Simulation summary

Formula & Space group & Case & Theory & Remark & Result \\
\hline
Sc$_4$SbTe$_3$ & Cmmm & antimony-site bismuth, 1 in every 4 substituted & r2SCAN & - & lattice constant a 8.351 Å; lattice constant b 11.79 Å; lattice constant c 4.168 Å; mean distance from the doped site to its 6 nearest neighbours 2.951 Å; change in volume per atom 0.394 % \\
ZrHf$_2$C$_2$N & P$\bar{3}$m1 & - & PBEsol & - & bulk modulus 253 GPa \\
CuPt$_2$(010) surface & Cmcm & d$_{slab}$ = 11.5 Å & LDA & - & density of states within about 0.2 eV of the Fermi level 1.481 states/eV per atom \\
LaBa$_3$O$_4$(100) surface & I4/mmm & d$_{slab}$ = 8.0 Å & HSE06 & doubtful: it includes the strain energy of another functional's geometry & surface energy 0.4 J/m² \\
Nb$_2$O$_2$F$_3$ & C2/c & oxygen-site chlorine, 1 in every 8 substituted & r2SCAN & - & lattice constant a 13.08 Å; lattice constant b 5.302 Å; lattice constant c 5.771 Å; mean distance from the doped site to its 3 nearest neighbours 2.341 Å; change in volume per atom 4.103 % \\
SnGaCu & R$\bar{3}$m & - & PET-OMAD-S (machine-learned potential) & - & lowest optical phonon at the zone centre (negative if imaginary) 52.69 cm⁻¹ \\
Zn$_4$CdS$_2$Te$_3$ & Cm & neutral zinc vacancy defect (site 1 of 4), pure-element reservoirs, 30-atom supercell & PBEsol & - & formation energy 2.3 eV \\
δ′-NbN & P63/mmc & B substituting for N, 1 in 18 & r2SCAN & - & density of states within about 0.4 eV of the Fermi level 0.256 states/eV per atom \\
BaSr2Fe2O6 & I4/mmm & (101) surface, 3.8 Å film & LDA & not the ground state & calculated band gap 0.5 eV \\
Au$_3$SrBa$_2$O$_6$ & C2/m & - & MACE-MPA-0 (machine-learned potential) & - & shear modulus (Hill average) 14.76 GPa; Young's modulus (Hill average) 39.84 GPa; highest zone-centre vibration of the computed cell 613.1 cm⁻¹; energy of mixing from BaAuO2 and SrAuO2 in the R-3m structure 1.174 meV/atom; Poisson's ratio (Hill average) 0.350; longitudinal speed of sound in a polycrystal 3.155 km/s \\
Ga$_2$HgSe$_2$ & C2/m & - & PET-MAD-S 1.6 (machine-learned potential) & - & shear modulus (Hill average) 12.03 GPa; Young's modulus (Hill average) 30.35 GPa; Poisson's ratio (Hill average) 0.261; longitudinal speed of sound in a polycrystal 2.477 km/s; transverse speed of sound in a polycrystal 1.408 km/s; elastic Debye temperature 154.9 K \\
B2 RuAl & Pm-3m & Mo substituting for Al, 1 in 16 & vdW-DF3-opt1 & - & substitution energy 0.6 eV \\
In3Ga2As3Sb2 & Imm2 & (100) surface, 8.6 Å film & r2SCAN & - & surface energy 0.5 J/m² \\
B2 AlPd & Pm$\bar{3}$m & palladium-site hafnium, 1 in every 16 substituted & HSE06 & doubtful & substitution energy 2.7 eV \\
RbNdO2 & R-3m & - & PBEsol+SOC & - & magnetic moment 0.7 μB per atom \\
CuSbTe & Pnma & Fe substituting for Cu, 1 in 8 & r2SCAN & doubtful: the moment doesn't fit the electron count, so bands are partly filled on this k-mesh & calculated gap between filled and empty levels 0.000 eV \\
silver aluminate(100) surface & Pna2$_1$ & d$_{slab}$ = 10.7 Å & r2SCAN+D3(BJ)-ATM & - & electron affinity 4.5 eV \\
manganese aluminum & I4$_1$/amd & - & PBEsol+DMFT & - & largest lasting moment of a d shell in the paramagnet 2.336 μB; largest instantaneous moment of a d shell 2.842 μB \\
AlZnSc$_2$(110) surface & P4/mmm & d$_{slab}$ = 4.7 Å & PBEsol & - & density of states within about 0.2 eV of the Fermi level 1.332 states/eV per atom \\
FeRuP$_2$ & Pmc2$_1$ & - & r2SCAN & - & volume 12 Å³ per atom \\
NaKCsP(10$\bar{1}$0) surface & P$\bar{3}$m1 & d$_{slab}$ = 4.5 Å & PBEsol & - & work function 1.8 eV \\
Pt3In8Ga & Pm-3m & Co substituting for Pt, 1 in 6 & PBEsol & - & substitution energy 1.7 eV \\
CuScB(100) surface & Cmcm & d$_{slab}$ = 3.4 Å & HSE06 & doubtful: it includes the strain energy of another functional's geometry & surface energy 2.1 J/m² \\
Pd$_2$LuSi & Pnma & - & PBEsol & - & density of states within about 0.4 eV of the Fermi level 0.383 states/eV per atom \\